| Crystal | Space group | Theory | Result | experiment |
|---|---|---|---|---|
| PtTeO4 | C2/c | HSE | calculated direct gap E_g^dir 2.05 eV | - |
| NaInCl₃ | R3 | HSE | calculated direct gap E_g^dir 3.61 eV | - |
| strontium zinc oxysulfide | Cmcm | HSE | calculated direct gap E_g^dir 3.56 eV; calculated band gap with SOC 3.56 eV; calculated density 4.72 g/cc; E_compound − E_competing phases 54 meV/atom | - |
| lapieite (CuNiSbS₃) | - | HSE | calculated direct gap E_g^dir 1.42 eV; calculated band gap with SOC 1.40 eV | - |
| Mg₂SnSiN₄ | I4̄2m | HSE | calculated direct gap E_g^dir 3.18 eV | - |
| BaAu₂O₄ | I4₁/a | HSE | calculated direct gap E_g^dir 3.19 eV; calculated band gap with SOC 3.09 eV; calculated density 9.23 g/cc; E_compound − E_competing phases -183 meV/atom | - |
| AgMgGaTe₃ | Cm | HSE | calculated direct gap E_g^dir 1.04 eV; calculated density 5.06 g/cc; E_compound − E_competing phases 27 meV/atom | - |
| ferric sulfate | P2₁/c | HSE | calculated direct gap E_g^dir 3.69 eV; calculated density 3.13 g/cc; E_compound − E_competing phases -154 meV/atom | Fe2(SO4)3 (phase not stated): density 3.097 g/cm³ (given as specific gravity) |
| double perovskite La₂MgZrO₆ | - | HSE | calculated direct gap E_g^dir 5.95 eV | - |
| Cu₂ZnSnSeS₃ | Cm | HSE | calculated direct gap E_g^dir 1.00 eV | - |
| Lu2TiO5 | Cmcm | HSE | calculated direct gap E_g^dir 4.87 eV; calculated band gap with SOC 4.78 eV | - |
| AgCuHgSiS4 | Pc | HSE | calculated direct gap E_g^dir 1.60 eV | - |